DFT-r2SCAN gives In3MgBa2 (Cm) (at 1.5 GPa) (remark: without LO-TO splitting) a highest Γ-point phonon frequency of 225 cm-1. PET-OMAD-S (machine-learned potential) predicts that B2 PdCu (Pm-3m) (at 4 GPa) (remark: without LO-TO splitting) has a highest Γ-point phonon frequency of 232 cm-1. HISS gives AgCa3 (Pm-3m) an electronic density of states near the Fermi level (within about 0.2 eV) of 0.679 states/eV per atom and a mean magnitude of the group velocity on the Fermi surface of 4.155 10⁵ m/s. AM05 gives AgLaMg4 (P4/mmm) a lowest optical phonon frequency at Γ (imaginary shown as negative) of 64.04 cm-1. DSH gives NaRbS (P4/nmm) a computed E_gap of 4.67 eV. SevenNet-l3i5 (machine-learned potential) predicts that Cd4MgO5 (I4/m) has a formation energy from the elements of -1.31 eV/atom. PET-MAD-S 1.6 (machine-learned potential) predicts that BeCd2Zn2Se5 (Imm2) has a formation energy from the elements of -0.81 eV/atom. DFT-r2SCAN predicts that PbMgCs2SeS3 (Cm) has a V/N of 31.7 A^3/atom. DFT-PBEsol predicts that Al5Ga (P-3m1) has a ρ(300 K) of 3.8 μΩ cm. DSH predicts that Lu2Ba3O6 (I4/mmm) (on the lattice of Ba3In2O6) has a computed smallest direct gap of 5.405 eV. DFT-HSE06 predicts that Zr2SSeTe2 (P3m1) (-3% biaxial strain in the (0001) plane, other dimensions held) has a computed E_gap of 0.00 eV. PET-MAD-S 1.6 (machine-learned potential) gives Ca3Sr2Ba (P4/mmm) a lowest optical phonon frequency at Γ (imaginary shown as negative) of 50.12 cm-1. DFT-PBEsol gives PbSnHg2As4 (I-42m) a C33 of 66.21 GPa, a C44 of 26.50 GPa, a νH of 0.344, an isotropic aggregate VP of 3.236 km s⁻¹, a polycrystalline transverse sound velocity of 1.579 km s⁻¹ and a Debye temperature from elastic constants of 172.1 K. DFT-r2SCAN gives Cu2ZnSnS4 (I-4) (-4.5% uniaxial strain along [001]) a unit-cell parameter a of 5.511 angstrom, a lattice constant c of 10.34 angstrom, a theoretical density of 4.648 g/cm³, a mean nearest-neighbour (NN) spacing of 2.317 angstrom, a shortest Cu nearest-neighbour distance of 2.294 angstrom and a distance from copper to the furthest atom in its first coordination sphere of 2.297 angstrom. When unstrained Cu2ZnSnS4 (tetragonal, I-4) is measured, a = 5.43, c = 10.81 Å and the density is 4.49 g/cm³. DFT-r2SCAN predicts that RhCs2ClBr5 (I4mm) has a formation energy from the elements of -1.35 eV/atom. MACE-MPA-0 (machine-learned potential) gives CdMg3O4 (C2/m) (remark: without LO-TO splitting) a highest Γ-point phonon frequency of 528 cm-1.